Relaxed structures from a DFT study of the N-terminated rock-salt TaN(111) / Si-terminated fluorite CoSi2(111) junction

They can include metastable forms and reference structures, such as a clean host or a free molecule. Learned potentials proposed many of the starting structures, and made any amorphous part.

The stack (Co36N52Si72Ta52), relaxed in r2SCAN under constraints:
212
Lattice="11.2426 0 0 -5.6213 9.7364 0 0 0 36" pbc="T T F"
Ta 1.73 0.499 6.5
Ta 9.945 1.248 6.5
Ta 6.919 1.997 6.5
Ta 3.892 2.746 6.5
Ta 0.865 3.495 6.5
Ta -2.162 4.244 6.5
Ta 6.054 4.993 6.5
Ta 3.027 5.742 6.5
Ta 0 6.491 6.5
Ta -3.027 7.24 6.5
Ta 5.189 7.989 6.5
Ta 2.162 8.738 6.5
Ta -0.865 9.487 6.5
N 6.486 0.25 7.764
N 3.459 0.999 7.764
N 0.432 1.748 7.764
N 8.648 2.497 7.764
N 5.621 3.245 7.764
N 2.594 3.994 7.764
N -0.432 4.743 7.764
N 7.783 5.492 7.764
N 4.756 6.241 7.764
N 1.73 6.99 7.764
N -1.297 7.739 7.764
N -4.324 8.488 7.764
N 3.892 9.237 7.764
Ta 0 0 9.028
Ta 8.216 0.749 9.028
Ta 5.189 1.498 9.028
Ta 2.162 2.247 9.028
Ta -0.865 2.996 9.028
Ta 7.351 3.745 9.028
Ta 4.324 4.494 9.028
Ta 1.297 5.243 9.028
Ta -1.73 5.992 9.028
Ta 6.486 6.741 9.028
Ta 3.459 7.49 9.028
Ta 0.432 8.238 9.028
Ta -2.594 8.987 9.028
N 6.955 2.009 10.191
N 3.108 5.831 10.225
N 1.666 0.493 10.268
N 9.945 1.423 10.302
N 3.931 2.692 10.332
N 0.854 3.298 10.296
N -2.169 4.25 10.305
N 6.019 5.014 10.3
N -0.108 6.642 10.288
N -3.064 7.141 10.317
N 5.292 7.884 10.328
N 2.075 8.634 10.292
N -0.822 9.494 10.265
Ta 3.899 9.288 11.295
Ta 2.558 4.075 11.427
Ta -0.279 4.773 11.396
Ta 6.595 0.38 11.612
Ta 3.413 0.92 11.597
Ta 5.741 3.14 11.647
Ta 1.652 6.81 11.578
Ta 0.423 1.638 11.747
Ta 8.497 2.582 11.704
Ta 7.715 5.368 11.743
Ta -1.442 7.829 11.688
Ta -4.153 8.481 11.706
Ta 4.685 6.156 11.762
N -1.694 5.948 12.699
N 3.395 7.58 12.665
N 0.548 8.294 12.695
N 8.259 0.696 12.81
N 2.086 2.336 12.792
N -0.895 3.112 12.786
N 4.292 4.25 12.824
N 6.486 6.706 12.799
N 5.568 9.497 12.792
N 5.258 1.472 12.855
N 1.232 4.971 12.899
N 7.255 3.555 13.129
N -2.825 8.389 13.383
Ta 10 1.227 13.896
Ta 2.98 5.716 13.936
Ta -0.924 9.395 13.893
Ta 1.755 0.455 13.983
Ta 3.783 2.502 14.016
Ta -2.209 4.38 14.045
Ta 0.035 6.531 13.952
Ta 5.994 4.966 14.077
Ta 5.072 7.769 14.062
Ta 2.359 8.621 14.164
Ta 0.677 3.474 14.387
N 1.728 6.96 14.971
N 6.59 0.099 15.113
N 3.447 0.803 15.231
N 0.371 1.625 15.159
N 8.926 2.638 15.238
N 2.513 3.816 15.176
Ta -2.915 7.477 15.194
Ta 7.017 2.018 15.325
N 5.426 3.23 15.335
N -0.414 4.964 15.29
N 7.676 5.562 15.285
N 4.546 6.095 15.269
N -0.985 7.78 15.288
N 4.017 9.189 15.289
N -4.632 8.66 15.429
Si 5.399 9.451 16.54
Si 3.496 0.216 16.891
Si 2.063 3.406 16.866
Si 3.831 6.157 16.944
Si 1.305 9.469 16.856
Si 9.226 2.784 17.014
Si -0.202 5.784 16.965
Co 0.212 1.89 17.125
Si 7.413 5.812 17.112
Si 5.329 3.147 17.151
Co -0.599 8.243 17.269
Co 3.463 8.453 17.339
Co -3.722 8.258 17.395
Co 7.193 1.789 17.672
Co -1.98 4.814 17.987
Co 1.793 5.296 17.97
Co 3.496 2.065 18.071
Co 5.547 5.218 18.121
Si 1.51 7.42 18.076
Si 5.461 7.447 18.2
Si 9.155 0.711 18.348
Si 1.671 0.642 18.431
Si -0.004 3.814 18.427
Si -2.089 7.002 18.409
Si 5.312 0.7 18.465
Si 7.321 3.841 18.575
Si 3.629 4.241 18.572
Si 3.524 8.15 19.733
Si -3.916 8.093 19.84
Si -0.264 8.106 19.789
Si -0.179 1.599 19.866
Si 7.269 1.574 20.008
Si 1.667 4.766 20.123
Si 3.511 1.479 20.187
Si 5.422 4.745 20.247
Si -2.085 4.762 20.179
Co 1.666 6.995 20.374
Co 5.401 6.985 20.455
Co 9.199 0.505 20.617
Co 1.604 0.432 20.699
Co 5.415 0.412 20.723
Co 3.524 3.644 20.747
Co -0.188 3.69 20.711
Co -2.079 6.975 20.657
Co 7.291 3.709 20.823
Si 1.712 9.095 21.443
Si 1.632 2.588 21.543
Si 5.424 2.573 21.538
Si 9.185 2.608 21.527
Si -0.18 5.921 21.483
Si 3.521 5.935 21.473
Si 7.278 5.945 21.505
Si -2.111 9.097 21.513
Si 5.376 9.083 21.49
Si 1.659 0.464 23.017
Si 5.407 0.464 23.017
Si 9.154 0.464 23.017
Si -0.214 3.71 23.017
Si 3.533 3.71 23.017
Si 7.281 3.71 23.017
Si -2.088 6.955 23.017
Si 1.659 6.955 23.017
Si 5.407 6.955 23.017
Co 1.659 2.628 23.79
Co 5.407 2.628 23.79
Co 9.154 2.628 23.79
Co -0.214 5.874 23.79
Co 3.533 5.874 23.79
Co 7.281 5.874 23.79
Co -2.088 9.119 23.79
Co 1.659 9.119 23.79
Co 5.407 9.119 23.79
Si -0.214 1.546 24.564
Si 3.533 1.546 24.564
Si 7.281 1.546 24.564
Si -2.088 4.792 24.564
Si 1.659 4.792 24.564
Si 5.407 4.792 24.564
Si -3.962 8.037 24.564
Si -0.214 8.037 24.564
Si 3.533 8.037 24.564
Si 1.659 2.628 26.093
Si 5.407 2.628 26.093
Si 9.154 2.628 26.093
Si -0.214 5.874 26.093
Si 3.533 5.874 26.093
Si 7.281 5.874 26.093
Si -2.088 9.119 26.093
Si 1.659 9.119 26.093
Si 5.407 9.119 26.093
Co -0.214 1.546 26.866
Co 3.533 1.546 26.866
Co 7.281 1.546 26.866
Co -2.088 4.792 26.866
Co 1.659 4.792 26.866
Co 5.407 4.792 26.866
Co -3.962 8.037 26.866
Co -0.214 8.037 26.866
Co 3.533 8.037 26.866
Si 1.659 0.464 27.64
Si 5.407 0.464 27.64
Si 9.154 0.464 27.64
Si -0.214 3.71 27.64
Si 3.533 3.71 27.64
Si 7.281 3.71 27.64
Si -2.088 6.955 27.64
Si 1.659 6.955 27.64
Si 5.407 6.955 27.64

The stack (Co36N52Si72Ta52), relaxed in r2SCAN under constraints:
212
Lattice="11.2426 0 0 -5.6213 9.7364 0 0 0 36" pbc="T T F"
Ta 1.73 0.499 6.5
Ta 9.945 1.248 6.5
Ta 6.919 1.997 6.5
Ta 3.892 2.746 6.5
Ta 0.865 3.495 6.5
Ta -2.162 4.244 6.5
Ta 6.054 4.993 6.5
Ta 3.027 5.742 6.5
Ta 0 6.491 6.5
Ta -3.027 7.24 6.5
Ta 5.189 7.989 6.5
Ta 2.162 8.738 6.5
Ta -0.865 9.487 6.5
N 6.486 0.25 7.764
N 3.459 0.999 7.764
N 0.432 1.748 7.764
N 8.648 2.497 7.764
N 5.621 3.245 7.764
N 2.594 3.994 7.764
N -0.432 4.743 7.764
N 7.783 5.492 7.764
N 4.756 6.241 7.764
N 1.73 6.99 7.764
N -1.297 7.739 7.764
N -4.324 8.488 7.764
N 3.892 9.237 7.764
Ta 0 0 9.028
Ta 8.216 0.749 9.028
Ta 5.189 1.498 9.028
Ta 2.162 2.247 9.028
Ta -0.865 2.996 9.028
Ta 7.351 3.745 9.028
Ta 4.324 4.494 9.028
Ta 1.297 5.243 9.028
Ta -1.73 5.992 9.028
Ta 6.486 6.741 9.028
Ta 3.459 7.49 9.028
Ta 0.432 8.238 9.028
Ta -2.594 8.987 9.028
N -2.005 4.316 10.232
N 2.254 8.713 10.206
N 1.749 0.488 10.297
N 9.878 1.01 10.345
N 6.807 1.984 10.315
N 3.853 2.679 10.294
N 0.948 3.605 10.293
N 5.929 5.039 10.275
N 3.012 5.723 10.258
N 0.088 6.371 10.324
N -3.13 7.225 10.3
N 5.238 7.992 10.298
N -0.953 9.647 10.283
Ta -1.25 7.751 11.301
Ta 0.328 1.848 11.412
Ta 8.665 2.53 11.387
Ta 7.735 5.295 11.443
Ta 6.517 0.051 11.476
Ta 1.829 7.024 11.633
Ta 5.492 3.331 11.672
Ta 2.719 4.046 11.693
Ta 4.617 6.271 11.676
Ta -4.318 8.574 11.733
Ta 3.838 9.06 11.715
Ta 3.355 0.947 11.785
Ta -0.404 4.656 11.752
N 8.146 0.813 12.721
N 5.228 1.428 12.683
N -1.806 6.028 12.671
N 6.575 6.725 12.711
N -0.06 0.137 12.801
N 2.071 2.31 12.829
N 7.306 3.599 12.765
N 1.414 5.252 12.833
N 0.372 8.136 12.832
N -2.494 8.748 12.82
N -0.982 2.742 12.859
N 4.17 4.681 13.051
N 3.314 7.161 13.21
Ta -2.22 4.181 13.924
Ta 1.748 0.419 14.026
Ta 3.96 2.782 14.038
Ta 0.732 3.501 14.027
Ta 6.017 5.043 14
Ta -0.084 6.27 13.994
Ta 5.235 7.966 13.975
Ta 2.189 8.77 14.034
Ta 6.694 2.005 14.142
Ta -0.939 9.586 14.05
Ta 9.84 0.985 14.23
Ta -2.8 7.134 14.233
Ta 3.042 5.906 14.846
N 7.789 5.427 14.925
N 6.438 0.223 15.122
N 8.51 2.346 15.106
N -4.189 8.381 15.133
N 3.487 1.027 15.234
N 0.375 1.652 15.18
N 2.468 3.995 15.205
N -0.669 4.583 15.235
N 5.703 3.433 15.294
N 4.955 6.29 15.332
N 1.441 7.116 15.337
N -1.124 7.708 15.273
N 3.91 8.991 15.421
Si 0.274 7.867 16.536
Si 8.057 1.834 16.764
Si 4.024 7.834 16.806
Si -3.756 7.937 16.806
Si 3.966 1.25 16.94
Si 0.335 1.491 16.942
Si 6.008 4.239 16.934
Si -1.399 4.599 16.895
Si 2.239 4.278 16.963
Co 6.225 0.295 17.126
Co 2.222 6.615 17.231
Co -1.674 6.941 17.196
Co 5.758 6.55 17.309
Co 9.583 0.277 17.418
Co 2.116 0.192 17.76
Co 4.13 3.31 17.823
Co 7.964 3.66 17.93
Co 0.338 3.568 17.956
Si 7.782 5.819 18.044
Si 0.265 5.815 18.121
Si 3.996 5.515 18.249
Si 2.173 8.763 18.245
Si -1.504 8.919 18.235
Si 5.802 8.817 18.265
Si 2.183 2.32 18.421
Si 6.077 2.27 18.354
Si 9.754 2.332 18.417
Si 5.96 0.076 19.73
Si -1.597 6.637 19.651
Si 2.178 6.555 19.699
Si 5.895 6.556 19.692
Si 9.635 0.078 19.782
Si 2.167 0.044 19.962
Si 4.051 3.259 20.018
Si 0.298 3.23 20.104
Si 7.796 3.215 20.065
Co 7.815 5.451 20.337
Co 0.267 5.472 20.381
Co 4.034 5.472 20.523
Co -1.529 8.717 20.515
Co 2.159 8.674 20.511
Co 5.887 8.671 20.532
Co 5.922 2.164 20.622
Co 2.18 2.194 20.671
Co 9.667 2.164 20.674
Si -3.435 7.584 21.327
Si 0.3 1.065 21.404
Si 4.063 1.095 21.407
Si 7.784 1.059 21.393
Si -1.582 4.415 21.374
Si 2.162 4.423 21.378
Si 5.931 4.408 21.362
Si 0.301 7.593 21.36
Si 4.024 7.619 21.362
Si 2.168 2.203 22.889
Si 5.916 2.203 22.889
Si 9.663 2.203 22.889
Si 0.295 5.448 22.889
Si 4.042 5.448 22.889
Si 7.79 5.448 22.889
Si -1.579 8.693 22.889
Si 2.168 8.693 22.889
Si 5.916 8.693 22.889
Co 0.295 1.121 23.662
Co 4.042 1.121 23.662
Co 7.79 1.121 23.662
Co -1.579 4.366 23.662
Co 2.168 4.366 23.662
Co 5.916 4.366 23.662
Co -3.453 7.612 23.662
Co 0.295 7.612 23.662
Co 4.042 7.612 23.662
Si 2.168 0.039 24.436
Si 5.916 0.039 24.436
Si 9.663 0.039 24.436
Si 0.295 3.284 24.436
Si 4.042 3.284 24.436
Si 7.79 3.284 24.436
Si -1.579 6.53 24.436
Si 2.168 6.53 24.436
Si 5.916 6.53 24.436
Si 0.295 1.121 25.965
Si 4.042 1.121 25.965
Si 7.79 1.121 25.965
Si -1.579 4.366 25.965
Si 2.168 4.366 25.965
Si 5.916 4.366 25.965
Si -3.453 7.612 25.965
Si 0.295 7.612 25.965
Si 4.042 7.612 25.965
Co 2.168 0.039 26.738
Co 5.916 0.039 26.738
Co 9.663 0.039 26.738
Co 0.295 3.284 26.738
Co 4.042 3.284 26.738
Co 7.79 3.284 26.738
Co -1.579 6.53 26.738
Co 2.168 6.53 26.738
Co 5.916 6.53 26.738
Si 2.168 2.203 27.512
Si 5.916 2.203 27.512
Si 9.663 2.203 27.512
Si 0.295 5.448 27.512
Si 4.042 5.448 27.512
Si 7.79 5.448 27.512
Si -1.579 8.693 27.512
Si 2.168 8.693 27.512
Si 5.916 8.693 27.512

The stack (Co36N52Si72Ta52), relaxed in r2SCAN under constraints:
212
Lattice="11.2426 0 0 -5.6213 9.7364 0 0 0 36" pbc="T T F"
Ta 1.73 0.499 6.5
Ta 9.945 1.248 6.5
Ta 6.919 1.997 6.5
Ta 3.892 2.746 6.5
Ta 0.865 3.495 6.5
Ta -2.162 4.244 6.5
Ta 6.054 4.993 6.5
Ta 3.027 5.742 6.5
Ta 0 6.491 6.5
Ta -3.027 7.24 6.5
Ta 5.189 7.989 6.5
Ta 2.162 8.738 6.5
Ta -0.865 9.487 6.5
N 6.486 0.25 7.764
N 3.459 0.999 7.764
N 0.432 1.748 7.764
N 8.648 2.497 7.764
N 5.621 3.245 7.764
N 2.594 3.994 7.764
N -0.432 4.743 7.764
N 7.783 5.492 7.764
N 4.756 6.241 7.764
N 1.73 6.99 7.764
N -1.297 7.739 7.764
N -4.324 8.488 7.764
N 3.892 9.237 7.764
Ta 0 0 9.028
Ta 8.216 0.749 9.028
Ta 5.189 1.498 9.028
Ta 2.162 2.247 9.028
Ta -0.865 2.996 9.028
Ta 7.351 3.745 9.028
Ta 4.324 4.494 9.028
Ta 1.297 5.243 9.028
Ta -1.73 5.992 9.028
Ta 6.486 6.741 9.028
Ta 3.459 7.49 9.028
Ta 0.432 8.238 9.028
Ta -2.594 8.987 9.028
N 10.027 1.336 10.224
N -2.994 7.253 10.19
N 1.694 0.52 10.299
N 6.812 2.148 10.287
N 3.854 2.645 10.318
N 0.966 3.391 10.328
N -2.248 4.136 10.293
N 6.099 5.001 10.266
N 2.962 5.735 10.268
N 0.002 6.665 10.303
N 5.232 7.935 10.332
N 2.151 8.541 10.297
N -0.871 9.493 10.305
Ta -0.427 4.796 11.298
Ta 6.641 0.279 11.398
Ta 3.858 9.317 11.427
Ta 8.571 2.315 11.579
Ta 7.902 5.621 11.611
Ta 4.709 6.162 11.596
Ta 3.39 0.872 11.743
Ta 5.478 3.334 11.688
Ta 2.767 3.986 11.706
Ta 1.725 6.88 11.748
Ta -1.448 7.823 11.702
Ta -4.199 8.386 11.652
Ta 0.361 1.663 11.761
N 5.224 1.453 12.698
N -0.928 3.086 12.667
N 7.47 3.8 12.695
N 2.163 2.211 12.798
N 1.246 5.003 12.791
N -1.683 5.94 12.815
N 6.556 6.713 12.849
N 3.385 7.579 12.793
N 0.402 8.354 12.787
N 5.591 9.492 12.825
N 8.151 0.475 12.9
N -2.686 8.794 13.136
N 4.095 3.895 13.383
Ta 9.9 1.22 13.935
Ta 5.997 4.901 13.89
Ta 0.058 6.469 13.897
Ta 6.955 2.037 13.95
Ta 3.055 5.697 13.983
Ta 5.081 7.744 14.016
Ta -0.91 9.625 14.047
Ta 1.67 0.473 14.077
Ta 0.752 3.275 14.062
Ta -1.963 4.127 14.167
Ta 1.974 8.717 14.389
N 8.649 2.465 14.97
N 7.889 5.344 15.11
Ta 4.009 2.984 15.194
N 4.747 6.044 15.229
N 1.671 6.866 15.159
N -1.016 7.882 15.238
N 3.812 9.061 15.173
N 6.505 0.473 15.29
N 3.353 1.069 15.284
N 0.222 1.603 15.268
N 5.937 3.288 15.287
N -0.304 4.696 15.29
Ta -2.926 7.262 15.319
N -4.519 8.473 15.333
N 2.29 4.166 15.429
Si 1.081 4.961 16.54
Si -0.494 1.666 16.943
Si 8.226 4.979 16.854
Si 4.796 5.454 16.889
Si 3.362 8.654 16.863
Si 6.72 1.298 16.964
Si -0.716 8.028 17.013
Si 3.089 1.322 17.11
Co 1.515 7.137 17.125
Si -4.615 8.389 17.148
Co 6.326 3.748 17.268
Co -0.858 3.966 17.333
Co 3.194 3.765 17.393
Co -2.751 7.035 17.669
Co 4.94 0.323 17.981
Co 8.715 0.807 17.968
Co 1.223 0.726 18.119
Si 8.435 2.931 18.077
Co 4.79 7.306 18.065
Si 1.136 2.956 18.2
Si -0.79 5.957 18.347
Si 4.831 2.511 18.41
Si 2.97 5.884 18.429
Si 1.295 9.063 18.425
Si 6.61 5.947 18.462
Si -2.622 9.088 18.571
Si 4.928 9.483 18.571
Si -0.798 3.664 19.733
Si 3.004 3.605 19.838
Si 6.656 3.619 19.787
Si 1.12 6.85 19.861
Si -2.674 6.824 20.006
Si 8.587 0.279 20.122
Si 1.097 0.259 20.247
Si 4.835 0.279 20.174
Si 4.81 6.73 20.185
Co 8.587 2.509 20.375
Co 1.078 2.499 20.456
Co -0.744 5.755 20.616
Co 4.841 2.491 20.658
Co 2.902 5.682 20.697
Co 6.714 5.662 20.721
Co 1.109 8.941 20.709
Co 4.822 8.894 20.749
Co -2.653 8.961 20.82
Si -2.61 4.61 21.442
Si -0.802 1.449 21.473
Si 6.74 1.436 21.482
Si 2.956 1.459 21.504
Si 1.053 4.597 21.489
Si 4.808 4.613 21.512
Si 2.929 7.837 21.542
Si 6.723 7.824 21.536
Si -0.759 7.859 21.525
Si 1.084 2.47 23.016
Si 4.832 2.47 23.016
Si 8.579 2.47 23.016
Si -0.79 5.715 23.016
Si 2.958 5.715 23.016
Si 6.705 5.715 23.016
Si -2.663 8.961 23.016
Si 1.084 8.961 23.016
Si 4.832 8.961 23.016
Co -0.79 1.388 23.79
Co 2.958 1.388 23.79
Co 6.705 1.388 23.79
Co -2.663 4.633 23.79
Co 1.084 4.633 23.79
Co 4.832 4.633 23.79
Co -4.537 7.879 23.79
Co -0.79 7.879 23.79
Co 2.958 7.879 23.79
Si 1.084 0.306 24.564
Si 4.832 0.306 24.564
Si 8.579 0.306 24.564
Si -0.79 3.552 24.564
Si 2.958 3.552 24.564
Si 6.705 3.552 24.564
Si -2.663 6.797 24.564
Si 1.084 6.797 24.564
Si 4.832 6.797 24.564
Si -0.79 1.388 26.092
Si 2.958 1.388 26.092
Si 6.705 1.388 26.092
Si -2.663 4.633 26.092
Si 1.084 4.633 26.092
Si 4.832 4.633 26.092
Si -4.537 7.879 26.092
Si -0.79 7.879 26.092
Si 2.958 7.879 26.092
Co 1.084 0.306 26.866
Co 4.832 0.306 26.866
Co 8.579 0.306 26.866
Co -0.79 3.552 26.866
Co 2.958 3.552 26.866
Co 6.705 3.552 26.866
Co -2.663 6.797 26.866
Co 1.084 6.797 26.866
Co 4.832 6.797 26.866
Si 1.084 2.47 27.64
Si 4.832 2.47 27.64
Si 8.579 2.47 27.64
Si -0.79 5.715 27.64
Si 2.958 5.715 27.64
Si 6.705 5.715 27.64
Si -2.663 8.961 27.64
Si 1.084 8.961 27.64
Si 4.832 8.961 27.64

The stack (Co35N52Si70Ta52), relaxed in r2SCAN under constraints:
209
Lattice="11.2426 0 0 -5.6213 9.7364 0 0 0 36" pbc="T T F"
Ta 1.73 0.499 6.5
Ta 9.945 1.248 6.5
Ta 6.919 1.997 6.5
Ta 3.892 2.746 6.5
Ta 0.865 3.495 6.5
Ta -2.162 4.244 6.5
Ta 6.054 4.993 6.5
Ta 3.027 5.742 6.5
Ta 0 6.491 6.5
Ta -3.027 7.24 6.5
Ta 5.189 7.989 6.5
Ta 2.162 8.738 6.5
Ta -0.865 9.487 6.5
N 6.486 0.25 7.764
N 3.459 0.999 7.764
N 0.432 1.748 7.764
N 8.648 2.497 7.764
N 5.621 3.245 7.764
N 2.594 3.994 7.764
N -0.432 4.743 7.764
N 7.783 5.492 7.764
N 4.756 6.241 7.764
N 1.73 6.99 7.764
N -1.297 7.739 7.764
N -4.324 8.488 7.764
N 3.892 9.237 7.764
Ta 0 0 9.028
Ta 8.216 0.749 9.028
Ta 5.189 1.498 9.028
Ta 2.162 2.247 9.028
Ta -0.865 2.996 9.028
Ta 7.351 3.745 9.028
Ta 4.324 4.494 9.028
Ta 1.297 5.243 9.028
Ta -1.73 5.992 9.028
Ta 6.486 6.741 9.028
Ta 3.459 7.49 9.028
Ta 0.432 8.238 9.028
Ta -2.594 8.987 9.028
N 1.64 0.387 10.246
N -2.18 4.204 10.242
N 9.924 1.28 10.318
N 6.976 1.955 10.284
N 4.13 2.771 10.303
N 0.754 3.458 10.328
N 6.133 4.974 10.284
N 2.882 5.817 10.275
N 0.144 6.538 10.277
N -3.176 7.168 10.307
N 5.332 8.011 10.274
N 2.007 8.824 10.251
N -0.783 9.596 10.315
Ta -1.363 7.727 11.332
Ta 3.308 1.112 11.426
Ta 2.638 3.937 11.365
Ta 4.698 6.213 11.38
Ta 3.827 9.064 11.421
Ta -0.513 4.885 11.529
Ta 0.518 1.638 11.7
Ta 8.661 2.646 11.732
Ta 5.802 3.261 11.678
Ta 7.868 5.312 11.735
Ta 1.781 7.168 11.682
Ta 6.562 0.377 11.796
Ta -4.297 8.476 11.766
N 4.318 4.495 12.735
N 1.387 5.254 12.696
N 0.248 8.367 12.705
N 5.07 1.552 12.798
N 2.264 2.361 12.804
N -0.743 3.019 12.822
N -1.676 6.077 12.842
N 6.452 6.642 12.757
N -2.456 9.1 12.757
N 5.438 9.687 12.763
N 8.451 0.771 12.851
N 3.603 7.396 12.856
N 8.056 3.86 13.375
Ta 1.668 0.5 13.942
Ta 6.252 4.878 13.988
Ta 0.115 6.648 13.955
Ta -2.983 7.297 13.971
Ta 2.126 8.716 13.968
Ta 7.001 2.049 14.067
Ta 0.951 3.423 14.116
Ta 5.307 8.022 14.07
Ta 4.08 2.798 14.241
Ta 3.084 5.784 14.221
Ta -0.721 9.6 14.165
Ta 10.038 1.151 14.314
N 2.66 4.03 14.933
Ta -2.046 4.166 15.033
N 3.391 1.051 15.099
N -0.135 4.902 15.138
N 4.895 6.129 15.092
N -1.251 7.827 15.141
N 6.523 0.214 15.208
N 7.846 5.668 15.234
N 1.767 6.95 15.162
N -4.283 8.502 15.213
N 0.485 1.844 15.251
N 5.689 3.318 15.263
N 3.902 9.139 15.267
N 8.744 2.269 15.403
Si 3.052 1.668 16.756
Si 0.632 4.992 16.791
Si 4.622 5.505 16.76
Si 3.183 8.827 16.846
Si -1.078 8.119 16.874
Si 8.12 5.365 17.001
Co 2.484 6.466 17.014
Si -4.39 8.524 16.972
Co 1.002 2.735 17.144
Co 4.759 3.214 17.072
Co 8.279 3 17.217
Co 0.961 9.368 17.151
Co -1.088 6.005 17.835
Co 6.375 6.471 17.807
Si 2.747 4.083 17.93
Co -2.494 9.501 17.937
Si 4.992 1.047 18.011
Si -1.014 3.706 18.046
Si 0.992 0.759 18.191
Si 8.203 0.955 18.209
Si 6.446 4.162 18.207
Si 0.777 7.31 18.202
Si 4.447 7.438 18.195
Si -2.843 7.317 18.395
Si 4.571 3.049 19.544
Si 0.848 2.961 19.553
Si 8.249 3.045 19.633
Si 2.635 6.245 19.556
Si 0.833 9.466 19.615
Si 4.495 9.551 19.753
Si -1.084 6.302 19.989
Si 6.405 6.251 19.971
Si -3.032 9.503 20.02
Co 4.548 0.852 20.274
Co -1.058 4.078 20.302
Co 2.679 4.099 20.275
Co 8.259 0.884 20.444
Co 4.465 7.372 20.418
Co 0.717 0.866 20.469
Co 6.389 4.072 20.485
Co 0.826 7.352 20.47
Co -2.976 7.338 20.617
Si 2.667 1.981 21.243
Si 0.828 5.144 21.244
Si 6.372 1.918 21.261
Si -1.117 1.976 21.278
Si -2.949 5.112 21.286
Si 4.49 5.177 21.259
Si 6.337 8.436 21.313
Si -1.035 8.473 21.292
Si 2.645 8.464 21.288
Si 0.784 0.866 22.784
Si 4.532 0.866 22.784
Si 8.279 0.866 22.784
Si -1.089 4.111 22.784
Si 2.658 4.111 22.784
Si 6.406 4.111 22.784
Si -2.963 7.357 22.784
Si 0.784 7.357 22.784
Si 4.532 7.357 22.784
Co -1.089 1.947 23.558
Co 2.658 1.947 23.558
Co 6.406 1.947 23.558
Co -2.963 5.193 23.558
Co 0.784 5.193 23.558
Co 4.532 5.193 23.558
Co -4.837 8.438 23.558
Co -1.089 8.438 23.558
Co 2.658 8.438 23.558
Si 0.784 3.029 24.332
Si 4.532 3.029 24.332
Si 8.279 3.029 24.332
Si -1.089 6.275 24.332
Si 2.658 6.275 24.332
Si 6.406 6.275 24.332
Si -2.963 9.52 24.332
Si 0.784 9.52 24.332
Si 4.532 9.52 24.332
Si -1.089 1.947 25.86
Si 2.658 1.947 25.86
Si 6.406 1.947 25.86
Si -2.963 5.193 25.86
Si 0.784 5.193 25.86
Si 4.532 5.193 25.86
Si -4.837 8.438 25.86
Si -1.089 8.438 25.86
Si 2.658 8.438 25.86
Co 0.784 3.029 26.634
Co 4.532 3.029 26.634
Co 8.279 3.029 26.634
Co -1.089 6.275 26.634
Co 2.658 6.275 26.634
Co 6.406 6.275 26.634
Co -2.963 9.52 26.634
Co 0.784 9.52 26.634
Co 4.532 9.52 26.634
Si 0.784 0.866 27.408
Si 4.532 0.866 27.408
Si 8.279 0.866 27.408
Si -1.089 4.111 27.408
Si 2.658 4.111 27.408
Si 6.406 4.111 27.408
Si -2.963 7.357 27.408
Si 0.784 7.357 27.408
Si 4.532 7.357 27.408
